I-substituted 2H-MoS2 (P63/mmc, 6.25% of the S sublattice, 2.3×10²¹ dopants/cm³), bulk layered crystal, periodic array of neutral dopants, at the undoped r2SCAN+rVV10 lattice, no spin-orbit coupling by HSE06 on r²SCAN+rVV10 geometries (remark: this method missed its lab check) => optical effective mass for E ∥ c (pure host, rigid bands, equal electron count) 1.24 m_e, optical effective mass perpendicular to the c axis (undoped host, rigid bands, same electron concentration) 0.636 m_e
wurtzite CdS (P63mc) with Br on 6.25% of the S sites (1.2×10²¹ cm⁻³), periodic array of neutral dopants, at the undoped r2SCAN+rVV10 lattice, no spin-orbit coupling by HSE06 on r²SCAN geometries (remark: this method missed its lab check) => optical effective mass for E ∥ c (pure host, rigid bands, equal electron count) 0.460 m_e, optical effective mass perpendicular to the c axis (undoped host, rigid bands, same electron concentration) 0.493 m_e
P6_3mc InN with a substitutional C_In concentration of 4.5×10²⁰ cm⁻³ (1.39% of In sites), periodic array of neutral dopants, at the undoped r2SCAN lattice, site symmetry m, no spin-orbit coupling by DFT-r2SCAN (remark: the same calculation in HSE06 missed its lab check) => optical effective mass for E ∥ c (pure host, rigid bands, equal electron count) 0.314 m_e, optical effective mass perpendicular to the c axis (undoped host, rigid bands, same electron concentration) 0.344 m_e
InAlP2:S (space group P-4m2) with S substituting 1.56% of P, [S_P] = 3.4×10²⁰ cm⁻³, ordered alloy, periodic array of neutral dopants, at the undoped r2SCAN lattice, no spin-orbit coupling by LAK on r²SCAN geometries (remark: the same calculation in HSE06 missed its lab check) => optical effective mass for E ∥ c (pure host, rigid bands, equal electron count) 0.331 m_e, optical effective mass perpendicular to the c axis (undoped host, rigid bands, same electron concentration) 0.555 m_e